Crystal & Space group & Case & Functional & Remark & Result \\
\hline
HfNbTaTiC$_4$ & P-1 & - & r²SCAN & - & atomic volume 11 Å³ per atom \\
HfCo$_2$P$_2$ & P-3m1 & - & PBEsol & - & ΔH$_f$ -1.0 eV per atom \\
SrCa$_2$Cr$_3$Ni$_3$P$_6$ & F222 & under 9 GPa pressure & PBEsol & - & atomic volume 14 Å³ per atom \\
PtZrSe$_3$Te & Pm & constrained to the HfZrSe$_3$Te lattice & LDA & - & near-Fermi-level density of states (DOS, window half-width ≈ 0.2 eV) 0.247 states/eV per atom \\
Cd$_2$NiO$_3$ & P-3m1 & - & SevenNet-l3i5 (machine-learned potential) & without LO-TO splitting & maximum zone-center phonon frequency (no LO-TO splitting) 463 cm-1 \\
BaCrS$_2$O$_8$ & R-3 & - & PBEsol & - & atomic volume 13 Å³ per atom \\
MgHfPtZn & P42/mmc & +1.2% biaxial strain in the (001) plane & PET-OMAD-S (machine-learned potential) & - & atomic volume 17 Å³ per atom \\
Co3Pt2Fe3 & R-3m & - & PBEsol & - & near-Fermi-level density of states (DOS, window half-width ≈ 0.2 eV) 0.994 states/eV per atom; spin polarisation near the Fermi level -68.47 %; largest on-site spin moment 2.848 Bohr magnetons \\